Calculated properties

r2SCAN predicts that TaTi2SiC4 [P3m1, #156] (under uniaxial strain of -2.4% in the [0001] direction) has a lattice constant a of 3.309 Å, a c lattice constant of 10.62 Å, a crystal density of 5.819 g cm⁻³, an average nearest-neighbor distance of 1.972 Å, a shortest Si–neighbor distance in the first coordination shell of 1.863 Å and a longest Si–X distance (X = first-shell neighbor) of 2.001 Å. r2SCAN predicts that BaLa2Se3 [P-3m1, #164] has a lattice constant a of 4.407 Å, a c lattice constant of 10.97 Å, a crystal density of 5.869 g cm⁻³, an average nearest-neighbor distance of 3.100 Å, a shortest La–neighbor distance in the first coordination shell of 3.049 Å and a longest La–X distance (X = first-shell neighbor) of 3.099 Å. r2SCAN gives Ba2LaZrO6 [C2/m, #12] (under uniaxial strain of -1.6% in the [010] direction) a lattice constant a of 10.70 Å, a lattice parameter b of 6.068 Å, a c lattice constant of 6.274 Å, a crystal density of 5.967 g cm⁻³, an average nearest-neighbor distance of 2.242 Å and a shortest Zr–neighbor distance in the first coordination shell of 2.093 Å. HSE06 predicts that AgInGeSe4 [I-4, #82] (under uniaxial strain of +1.5% in the [001] direction) has a lattice constant a of 5.829 Å, a c lattice constant of 11.17 Å, a crystal density of 5.348 g cm⁻³, an average nearest-neighbor distance of 2.454 Å, a shortest Se–neighbor distance in the first coordination shell of 2.377 Å and a longest Se–X distance (X = first-shell neighbor) of 2.679 Å.